orthorhombic HfSi (Pnma), randomly placed Si atoms on Hf sites, 6.2 defects per 100 lattice sites, i.e. 12% of the Hf sublattice; DFT (PBEsol) (remark: many defects may have changed form on relaxing; not fully relaxed); closest Hf···Hf contact: 3.23 Å; shortest Hf–Si distance: 2.61 Å; closest Si···Si contact: 2.29 Å
amorphous phase of HfSi2, structure obtained by quenching the liquid; DFT (PBEsol) (remark: a learned potential made the glass); Hf–Hf distance of closest approach: 2.89 Å; shortest Hf–Si distance: 2.55 Å; Si–Si distance of closest approach: 2.28 Å
cubic HfN (Fm-3m), randomly placed Hf vacancies, 2.9 defects per 100 lattice sites, i.e. 6% of the Hf sublattice; DFT (PBEsol); closest Hf···Hf contact: 3.00 Å; shortest Hf–N distance: 2.10 Å; closest N···N contact: 2.98 Å